crystal	space group	case	theory	volume [Å³/atom]
In4GaP2Sb3	R3m	-1% biaxial strain in the (0001) plane	TM	29